Simulation summary

amorphous Si₂N₂O surface terminated with 1.7 NH₂, 3.4 OH and 3.4 NH groups per nm², reaction N-H* + Hf(NMe2)4 → N-Hf(NMe2)3* + HNMe2 (Hf(NMe2)4 = tetrakis(dimethylamido)hafnium), 1.18 nm² surface unit cell
functional: rev-vdW-DF2//r2SCAN+rVV10
remark: r2SCAN+rVV10 missed its lab check on barriers; crowded by its periodic images; its edge-sharing tetrahedra may be unusually reactive; one patch of a glass that a learned potential made; the adsorbed molecule has a nearly broken bond; the saddle may be that of another motion; the slab has a lower form
activation barrier relative to the adsorbed state: 0.26 eV

an interstitial H2 molecule in amorphous In-Ga-Zn oxide (In:Ga:Zn = 2:1:2), mean over sites beside voids
functional: HISS + transition-state theory with r2SCAN prefactors
remark: a learned potential made the glass; not checked against measurements
log10 of the lowest-barrier hop rate per second for H₂ migration, charge 0, at 100 °C: 2.1
log10 of the lowest-barrier hop rate per second for H₂ migration, charge 0, at 250 °C: 5.1
log10 of the lowest-barrier hop rate per second for H₂ migration, charge 0, at 400 °C: 6.8

Mn substituting for Al at the (211) twin boundary in θ-CuAl2, 1.36 solute atoms/nm²
functional: DFT-PBEsol
remark: may include another fault beside the boundary
magnetic moment of the Mn solute: 3.08 μ_B

Y3Cu4Sn4 in Immm, r2SCAN structure, axes a < b < c
functional: r2SCAN + Boltzmann transport with a constant relaxation time
remark: this method missed its lab check on Hall coefficients for a constant mean free path; so anisotropic that a polycrystal's value can lie far from the mean
ordinary Hall coefficient for B ∥ a and ωcτ ≪ 1 at 295 K (RH < 0 for electrons): 5.68 ×10⁻¹⁰ m³/C
weak-field ordinary Hall coefficient at 295 K with the magnetic field along the b axis: 1.05 ×10⁻¹⁰ m³/C
RH (ordinary, B → 0, B ∥ c, T = 295 K, negative if electron-like): 12.8 ×10⁻¹⁰ m³/C
orientation-averaged normal Hall coefficient at 295 K (low field, negative for n-type conduction): 6.51 ×10⁻¹⁰ m³/C

cubic BP, interstitial Ta
functional: DFT-r2SCAN
closest tantalum–boron distance, charge state -1: 2.10 Å

O vacancy with 2 added H atoms near the amorphous HfO₂/amorphous InGa₃Zn₂O₈ interface, 5.8 Å into the a-HfO₂ from interface 1
functional: HISS
remark: one site in one model; one charge is only metastable; the passivant doesn't stay bonded at the defect; the same calculation in HSE06 missed its lab check
(+4/+3) charge transition level above the VBM of amorphous InGa₃Zn₂O₈: 5.46 eV

amorphous InGaZnO_x (In/Ga/Zn molar ratio 1/1/4), O atom (bonded to 1 Ga and 3 Zn; 3.79 Å from the defect) at interstitial H (charge -1; as a hydroxyl; nearest metals Ga at 2.5 Å, Zn at 2.6 Å, Zn at 2.6 Å, In at 2.6 Å and Zn at 2.7 Å)
functional: LAK on r2SCAN geometries
remark: such values missed their lab check; a learned potential made the glass; it may ionize in a larger cell; metals trap two of the electrons, and in HSE06 such forms are almost never as stable as charge +1; the sign means little, as η is near 1
¹⁷O quadrupole coupling constant (C_Q): -2.27 MHz

gas-phase oxidative addition Rh(C2H4)Cp + H2 → RhH2(C2H4)Cp
functional: ωB97M-V//ωB97X-D3(BJ)
remark: this method missed its lab check on activation energies
298 K enthalpy of the transition structure for elementary step 2 of 2 on the singlet PES relative to infinitely separated reactants: -65.6 kJ mol⁻¹